{"compound": "Co2OS", "space_group": "P-4m2", "system": "spins alternating (110) planes", "method": "GGA-PBE", "density [g/cm³]": 5.709, "mean distance to the nearest neighbour [Å]": 1.981}
{"compound": "GaSb", "method": "GGA-PBEsol", "density [g/cm³]": 5.564, "mean distance to the nearest neighbour [Å]": 2.648, "lattice constant a [Å]": 6.114, "mean distance from the Sb site to its 4 nearest neighbours [Å]": 2.648, "measured": "density 5.61 g/cm³ (cubic), a = 6.1 Å (cubic)"}
{"compound": "GaAl2BSb4", "space_group": "P3m1", "method": "GGA-PBE", "density [g/cm³]": 4.750, "mean distance to the nearest neighbour [Å]": 2.545, "lattice constant a [Å]": 4.219, "lattice constant c [Å]": 14.09, "mean distance from the Sb site to its first shell of neighbours [Å]": 2.599}
{"compound": "trigonal BAl7N8", "space_group": "#156", "method": "GGA-PBE", "density [g/cm³]": 3.204, "mean distance to the nearest neighbour [Å]": 1.835, "lattice constant a [Å]": 3.073, "lattice constant c [Å]": 19.75, "mean distance from the B site to its 4 nearest neighbours [Å]": 1.765}
{"compound": "hexagonal ordered Al0.125Ga0.875P", "space_group": "#187", "method": "PBE+D3(BJ)", "density [g/cm³]": 3.365, "mean distance to the nearest neighbour [Å]": 2.250, "lattice constant a [Å]": 7.800, "lattice constant c [Å]": 7.144, "mean distance from the Ga site to its 3 nearest neighbours [Å]": 2.251}
{"compound": "TiBiLa2O6", "space_group": "R3", "method": "GGA-PBEsol", "density [g/cm³]": 6.672, "mean distance to the nearest neighbour [Å]": 2.105, "lattice constant a [Å]": 5.934, "lattice constant c [Å]": 15.44, "mean distance from the La site to its 6 nearest neighbours [Å]": 2.421}
{"compound": "cubic BaTiO3", "space_group": "#221", "system": "(001) plane strained biaxially by +1.2%", "method": "GGA-PBE", "density [g/cm³]": 5.812, "mean distance to the nearest neighbour [Å]": 2.188, "shortest distance from O to its first shell of neighbours [Å]": 1.999, "longest distance from O to its first shell of neighbours [Å]": 2.041, "strain normal to the (001) plane [%]": -0.851, "measured": "unstrained BaTiO3 (cubic, Pm-3m): density 6.02 g/cm³"}
{"compound": "hexagonal MoTaTe4", "space_group": "#187", "method": "rev-vdW-DF2", "density [g/cm³]": 8.356, "mean distance to the nearest neighbour [Å]": 2.768, "lattice constant a [Å]": 3.606, "lattice constant c [Å]": 13.89, "mean distance from the Ta site to its 6 nearest neighbours [Å]": 2.792}
{"compound": "tetragonal ThCo2Sn2", "space_group": "#129", "system": "magnetic moments reversed on every other (110) plane", "method": "GGA-PBEsol", "density [g/cm³]": 10.25, "mean distance to the nearest neighbour [Å]": 2.625}
{"compound": "orthorhombic ordered NbGa0.75Al0.25", "space_group": "#47", "method": "GGA-PBEsol", "density [g/cm³]": 7.836, "mean distance to the nearest neighbour [Å]": 2.800, "lattice constant a [Å]": 2.804, "lattice constant b [Å]": 5.603, "lattice constant c [Å]": 8.199, "mean distance from the Nb site to its 12 nearest neighbours [Å]": 2.835}
{"compound": "cubic MnFeCo6", "space_group": "#225", "method": "GGA-PBE", "density [g/cm³]": 8.670, "mean distance to the nearest neighbour [Å]": 2.505, "lattice constant a [Å]": 7.086, "mean distance from the Co site to its 12 nearest neighbours [Å]": 2.505}
{"compound": "tetragonal Mg2Ni2Sn", "space_group": "#127", "method": "GGA-PBE", "density [g/cm³]": 5.583, "mean distance to the nearest neighbour [Å]": 2.590, "lattice constant a [Å]": 6.569, "lattice constant c [Å]": 3.925, "mean distance from the Mg site to its 6 nearest neighbours [Å]": 2.754}